Crystal & Space group & System & Functional & Calculated band gap [eV] \\
\hline
trigonal GeSiC$_{2}$ & No. 156 & using the SnSiC$_{2}$ cell parameters & DFT-PBE & 1.49 \\